DFT results

We ran LDA on the (11-20) rhombohedral ordered Mg0.5Cd0.5Te surface (space group R3m, #160) (6.9 Å film) and found that its computed band-gap energy is 1.96 eV. When the (100) monoclinic Sn3In8 surface (space group C2/m, #12) (5.1 Å film) is calculated with HSE12, the computed band-gap energy is 0.00 eV. We ran GGA-PBEsol on tetragonal AlNi2Ti3 (space group P4/mmm, #123) and found that its computed band-gap energy is 0.00 eV. We ran r²SCAN on the (100) tetragonal CuTlF3 surface (space group I4/mcm, #140) (11.9 Å film) and found that its computed band-gap energy is 0.00 eV. When the (10-10) surface of Y3PtZn3Si2 (space group P-62m) (11.7 Å film) is calculated with r²SCAN, the computed band-gap energy is 0.00 eV. When the (110) surface of LaZrPd2 (space group P4/mmm) (7.1 Å film) is calculated with HSE, the computed band-gap energy is 0.00 eV. We ran vdW-DF2 on Ag3Pt2Cu3 (space group C2/m) and found that its computed band-gap energy is 0.00 eV. We ran HSEsol on tetragonal CuThPO (space group P4/nmm, #129) and found that its computed band-gap energy is 0.00 eV. We ran HSE on orthorhombic CoScH3 (space group Cmcm, #63) and found that its computed band-gap energy is 0.00 eV. We ran HISS+SOC on the (101) tetragonal Sc2As surface (space group P4/nmm, #129) (13.9 Å film) and found that its computed band-gap energy is 0.00 eV. When the (001) orthorhombic Al8Ir2W surface (space group Immm, #71) (16.5 Å film) is calculated with HSEsol+SOC, the computed band-gap energy is 0.00 eV. We ran HSE on monoclinic HgCdMgTe3 (space group Cm, #8) and found that its computed band-gap energy is 1.47 eV. When the (101) tetragonal NiNb2 surface (space group I4/mcm, #140) (11.4 Å film) is calculated with HISS, the computed band-gap energy is 0.00 eV. We ran HSE on the (11-20) trigonal BiInAu surface (space group P3m1, #156) (9.4 Å film) and found that its computed band-gap energy is 0.00 eV. We ran r²SCAN on the (110) tetragonal Ga2ZnIr3 surface (space group P4/mmm, #123) (8.5 Å film) and found that its computed band-gap energy is 0.00 eV. We ran SCAN+rVV10 on triclinic CuPtRhTi (space group P-1, #2) and found that its computed band-gap energy is 0.00 eV. We ran GGA-PBEsol on the (100) surface of NaAgF2 (space group R-3m) (13.6 Å film) and found that its computed band-gap energy is 1.99 eV. We ran HISS+SOC on the (100) orthorhombic ordered Hg0.2Zn0.8S0.6Se0.4 surface (space group Imm2, #44) (7.9 Å film) and found that its computed band-gap energy is 2.83 eV. We ran HISS on a (10-11) film of La3Y2 (about 9 Å thick ({733} on the underlying cubic axes)) and found that its computed band-gap energy is 0.00 eV. When La3SnSb2 (space group Immm) is calculated with GGA-PBEsol, the computed band-gap energy is 0.00 eV. We ran rev-vdW-DF2 on hexagonal GaZnTi (space group P-6m2, #187) and found that its computed band-gap energy is 0.00 eV. When the (100) tetragonal BiAu4Pd4 surface (space group I4/mmm, #139) (8.7 Å film) is calculated with r²SCAN, the computed band-gap energy is 0.00 eV. When the (110) cubic AgAuYMg surface (space group F-43m, #216) (9.7 Å film) is calculated with HSE, the computed band-gap energy is 0.00 eV. We ran HSEsol+SOC on the (11-20) hexagonal MoW2TaN4 surface (space group P-6m2, #187) (4.3 Å film) and found that its computed band-gap energy is 0.00 eV. When the (11-20) trigonal CuNb2CS2 surface (space group P3m1, #156) (8.3 Å film) is calculated with HSEsol, the computed band-gap energy is 0.00 eV. We ran GW (G0W0@r²SCAN) on monoclinic HfSi3Ge3C7 (space group Cm, #8) and found that its computed band-gap energy is 2.16 eV. We ran GGA-PBEsol on a (100) film of AlPtCa (about 7 Å thick, with Sn for the outermost Al) and found that its computed band-gap energy is 0.00 eV. We ran HSE on the (11-20) hexagonal GaAuZr surface (space group P-6m2, #187) (4.3 Å film) and found that its computed band-gap energy is 0.00 eV. In experiments on PtS2 (P-3m1), the band gap is 0.95 eV. When 1T-PtS2 (space group P-3m1) is calculated with DD-RSH-CAM, the computed band-gap energy is 0.95 eV. We ran SOGGA on a sheet of monoclinic VZr2Hf2Se10 (space group C2/m, #12) (1 layer) and found that its computed band-gap energy is 0.00 eV. We ran HSEsol on the (001) monoclinic AlAg surface (space group P21/m, #11) (13.3 Å film) and found that its computed band-gap energy is 0.00 eV. We ran LDA on NbSn2Se2S4 (space group C2/m) and found that its computed band-gap energy is 0.00 eV.